DFT-PBE predicts that TiSnPb2O6 (Pmm2) has a ΔEf of -1.9 eV per atom. DFT-r2SCAN gives Sn3P2 (Pn-3m) a ΔEf of 0.4 eV per atom. DFT-PBE gives Mn2LiTe4 (Fd-3m) a ΔEf of -0.3 eV per atom. DFT-PBE predicts that MnErSi (Pnma) has a ΔEf of -0.6 eV per atom. DFT-PBE predicts that Ta3Mn4C7 (Cmcm) has a ΔEf of 0.2 eV per atom. When SiC (P63mc) is measured, the formation enthalpy is -65.2 kJ/mol (6H, 298 K). DFT-r2SCAN gives 6H-silicon carbide (started as P63mc (form 1)) a ΔEf of -0.4 eV per atom. PET-OMat-S (machine-learned potential) predicts that BiSnCuIn (P3m1) has a ΔEf of 0.1 eV per atom. AM05 gives Sr2LaRuO6 (R-3) (remark: doubtful: it includes the strain energy of another functional's geometry) a ΔEf of -2.5 eV per atom. PBE+U predicts that InNi2Sb3O8 (Ama2) has a ΔEf of -1.6 eV per atom. DFT-PBE predicts that ScNbO4 (P-4m2) has a ΔEf of -3.0 eV per atom. DFT-PBEsol gives In4NPSb2 (R3m) a ΔEf of 0.1 eV per atom. DFT (LDA) predicts that TiNbN2 (I41/amd) has a ΔEf of -1.8 eV per atom.